LAK gives MnFe2 (Fmmm, No. 69) a calculated E_gap of 0.00 eV.
PBEsol predicts that Mo4CoPtNi2 (P4/mmm) (on the lattice of Fe4CoPtNi2) has a DOS near EF (about ±0.2 eV) of 0.810 states/eV per atom.